Simulation summary

DFT (PBEsol) run on TaAl₃ (space group I4/mmm, no. 139), D0₂₂, ideal shear in the (110)[11̄1] system, relaxed (other stresses zero) (remark: not checked against measurements; in r2SCAN an instability sets in before the peak) finished: engineering shear strain γ at the ideal shear strength = 21 %
DFT (PBEsol) run on ZrO₂ (space group Pca2₁, no. 29), polar orthorhombic, axes b < c < a, shear on the (001) plane along [010], other stress components relaxed (remark: not checked against measurements) finished: engineering shear strain γ at the ideal shear strength = 9.6 %